Computed values

| crystal | symmetry | case | theory | remark | magnetic moment per atom [μB per atom] |
|---|---|---|---|---|---|
| Fe6AlGe | P4/mmm | - | WC | - | 1.66 |
| trigonal vanadium tin oxide V2SnO6 | P-31m, no. 162 | antiferromagnetic order between adjacent (11-20) planes | r2SCAN meta-GGA | - | 0.00 |
| trigonal potassium nickel rhodium chloride KNiRhCl6 | P-31m, no. 162 | - | r2SCAN meta-GGA | - | 0.22 |
| Lu2CrAlO6 | P4/mmm | - | DFT (PBEsol) | not the ground state | 0.30 |